DFT results

compound & space group & case & functional & defect formation energy [eV] \\
\hline
La2Rh4CuSn3 intermetallic & P-4m2 & point defect Sn_i^{0}, 30 atoms per supercell, pure elements as reference & GGA-PBEsol & -0.1 \\